Task: estimate the r2SCAN+rVV10 result for the (0001) surface of GaN, three quarters of its topmost gallium atoms capped by OH and the remainder by H2O, following adsorption of 1.9 HF per square nanometer (1.05 nm² surface cell) (remark: a rebuilt layer, which a real surface needn't reach; from a provisional projection; the polar slab has an unscreened field; the starting surface has a lower form).
Answer: mean H-N ICOHP for added H bonded to 1 N -9.26 eV and average covalent bond order ICOBI between H and N for newly added H bonded to 1 N 0.85